DFT results

Q: What does harmonic transition-state theory on rev-vdW-DF2 give for the reaction SiH4* → SiH3* + H* on Rh(111) precovered with 4.0 Cl per nm² (1.01 nm² cell) (remark: this method missed its lab check on clean surfaces' barriers; an adsorbed state may be short-lived; it may split as it lands; no saddle was found on the path; further bonds break past the saddle)?
A: The log10(kf/s⁻¹) at 200 °C is 12.3, the log10(kf/s⁻¹) at 300 °C is 12.5 and the log10(kf/s⁻¹) at 400 °C is 12.6.

Q: What does HSE06 + Boltzmann transport with a constant mean free path give for hexagonal AlPdY (r2SCAN-relaxed structure) (remark: the same calculation in r2SCAN missed its lab check; may not be converged; so anisotropic that a polycrystal's value can lie far from the mean)?
A: The low-field Hall coefficient R0 for H ∥ a at T = 295 K is 0.616 ×10⁻¹⁰ m³/C, the 295 K low-field ordinary Hall coefficient (B along c, electrons negative, holes positive) is 1.22 ×10⁻¹⁰ m³/C and the directionally averaged low-field Hall coefficient R0 at T = 295 K is 0.817 ×10⁻¹⁰ m³/C.

Task: estimate the ωB97M-V//ωB97X-D3(BJ) result for the gas-phase dissociative electron attachment e⁻ + RuMe(CO)2 → Ru(CO)2 + CH3⁻ (remark: not checked against measurements).
Answer: 0 K thermochemical threshold energy 2.25 eV

Q: What does ωB97M(2) with measured sublimation enthalpies and rev-vdW-DF2's formation energy of the solid give for the reaction Co(EtCp)2(g) + 3 AlH(CH3)2(g) → CoAl(s) + 2 Al(CH3)3(g) + 7/2 CH2CHCCH(g) + 7/2 H2(g) (remark: the same calculation in ωB97M-V missed its lab check)?
A: The ΔH_rxn(298 K) is 7.87 eV.

Task: estimate the transition-state theory on r2SCAN+rVV10 result for the reaction O-H* + Ru(dmpd)2 → O-Ru(dmpd)* + Hdmpd (Ru(dmpd)2 = bis(2,4-dimethylpentadienyl)ruthenium) at a full inhibitor layer of (dimethylamino)trimethylsilane (bound by SiMe3(NMe2) + H* → SiC3H9* + C2H7N; 0.7 per nm²) on methylated amorphous SiO2 with 2.8 × 10¹⁴ Si-CH3/cm² and 1.4 × 10¹⁴ OH/cm² (SiOCH model) (1.45 nm² supercell, gas pressure 10 Pa) (remark: not checked against measurements; one patch of a glass that a learned potential made; the slab may have a lower form; with estimated vibrations).
Answer: log10(net TOF / s⁻¹) at 150 °C, without competing reactions -12.5, log10(net TOF / s⁻¹) at 250 °C, without competing reactions -10.4 and log10(net TOF / s⁻¹) at 350 °C, without competing reactions -8.9

Q: What does ωB97X-D3(BJ) give for gaseous GeH2(C2H4)⁻ (doublet, rearranged, anion of: (ethylene)dihydridogermanium)?
A: The shortest Ge–H distance is 1.606 Å and the shortest Ge–C distance is 2.102 Å.

Task: estimate the PBEsol ΔSCF on r2SCAN+rVV10 geometries result for a surface O atom (bonded to Hf, and to Si of the adsorbate; accepting an H bond from O; level with the adsorbate-free surface's top heavy atom) beside the adsorbed product of the step O-H* + SiMe3(NMe2) → O-SiMe3* + HNMe2 on HfO2 (amorphous, 6.7 surface OH per nm²) (adsorbed at a surface density of 0.84 × 10¹⁴ per cm²) (remark: its lab check passed, but had no case like this; one small patch, and a learned potential made the glass; the product may have lower forms).
Answer: O 1s core-electron binding energy (CEBE) from the adsorbate-free substrate's vacuum level on a scale anchored to one measured line 534.99 eV and O 1s chemical shift referenced to the substrate's own O 1s line 0.48 eV

Q: What does r2SCAN + spin-orbit coupling + Boltzmann transport with a constant relaxation time give for lutetium nickel silicide (LuNi2Si2) (I4/mmm, #139) (r2SCAN-relaxed structure) (remark: the same calculation in r2SCAN missed its lab check on Hall coefficients for a constant mean free path)?
A: The low-field Hall coefficient R0 for H ∥ a at T = 295 K is 1.24 ×10⁻¹⁰ m³/C, the 295 K low-field ordinary Hall coefficient (B along c, electrons negative, holes positive) is -1.32 ×10⁻¹⁰ m³/C and the directionally averaged low-field Hall coefficient R0 at T = 295 K is 0.387 ×10⁻¹⁰ m³/C.

Task: estimate the r2SCAN+rVV10 result for pseudomorphic Ti on Au(100) (3 monolayers).
Answer: electronic work function (EWF) 4.11 eV, shortest interfacial bond length to substrate Au 2.80 Å, QTAIM (Bader) charge per atom of the first layer 0.53 e, magnitude of the Hirshfeld spin moment per top-layer atom 1.09 Bohr magnetons and d-band center of the top layer relative to the Fermi level 1.20 eV

Task: estimate the ωB97M-V//ωB97X-D3(BJ) result for the formation of PtH(CH3)2(OH) from Pt(CH3)2 and H2O by gas-phase oxidative addition (remark: this method missed its lab check on activation energies).
Answer: enthalpy of the singlet transition state relative to the separated reactants at 298 K 74.5 kJ/mol

Q: What does r2SCAN+rVV10 give for Ga-doped wurtzite ZnO with Ga on 4.17% of cation sites and charge-compensating vacancies on 2.08% of cation sites (unstressed, disorder represented by a single Zn45Ga2O48 quasirandom cell)?
A: The mean Bader net atomic charge on zinc is 1.29 e, the mean Bader net atomic charge on gallium is 1.91 e and the mean Bader net atomic charge on oxygen is -1.29 e.

Task: estimate the rev-vdW-DF2 result for an adlayer of atomic N on Mo/Si-terminated tetragonal MoSi2(110) (1.25 nm² cell) (remark: the surface itself rearranges; lies above a mixture of thinner and denser layers in rev-vdW-DF2; may be far too high, as forms that rebuild the surface were set aside).
Answer: electron work function at a surface coverage of 12.8 nm⁻² 5.58 eV and mean net charge per adsorbate from Bader analysis, coverage 12.8 per nm² -1.97 e

Task: estimate the G₀W₀@r2SCAN + r2SCAN relaxation energies result for a Mg interstitial defect (Mg_{i}) in cubic diamond (carbon) (remark: the carriers may be the host's own; a lower state may be missing; an unsure finite-size correction; the host's gap may be too narrow; not converged with the cell's size; not checked against measurements).
Answer: charge-state transition level (1+/2+) referenced to the VBM 2.70 eV

Task: estimate the transition-state theory on r2SCAN+rVV10 result for the reaction Zr(NMe2)4 → C8H23N4Zr* + H* (by C-H scission; Zr(NMe2)4 = tetrakis(dimethylamido)zirconium) at a full inhibitor layer of butanethiol (bound by BuSH → C4H9S* + ½ H2; 6.1 per nm²) on clean (111) facet of Cu (1.48 nm² supercell, gas pressure 10 Pa) (remark: not checked against measurements; a surface atom is drawn up, over an unknown barrier; from a constrained structure, not a true saddle; the final products' energy is unknown; with estimated vibrations).
Answer: log10(net TOF / s⁻¹) at 150 °C, without competing reactions -37.6, log10(net TOF / s⁻¹) at 250 °C, without competing reactions -31.3 and log10(net TOF / s⁻¹) at 350 °C, without competing reactions -26.9

Q: What does r²SCAN give for an O atom (bonded to 3 Ga; 3.97 Å from the defect) at an O vacancy holding two H (charge 0; as two H on metals; the missing O was bonded to 3 Ga; nearest metals Ga at 1.7 Å, Ga at 1.9 Å, Ga at 2.1 Å, Ga at 2.9 Å and Ga at 3.2 Å) in Ga2O3 in the amorphous state (remark: not checked against measurements; a learned potential made the glass; with the core hole its sign may differ)?
A: The initial-state chemical shift of the O 1s binding energy from its mean in the defect-free film is -0.23 eV and the O 1s binding energy shift in the initial-state approximation, relative to the same atom without the defect is -0.04 eV.

Q: What does PBEsol ΔSCF on r2SCAN+rVV10 geometries give for an Al atom (in AlCl2; bonded to 2 Cl, and to 2 N of the surface) of the adsorbed product of the step N-H* + AlCl3 → N-AlCl2* + HCl on AlN(10-10) with 1 ML of NH2 on Al and 1 ML of H on N (1 ML = one per top-layer atom of that element) (adsorbed at a surface density of 1.08 × 10¹⁴ per cm²) (remark: not checked against measurements; the product may have lower forms)?
A: The Al 2p3/2 core-level shift with respect to Al bound to 3 Cl atoms in gaseous AlCl3 is -3.81 eV.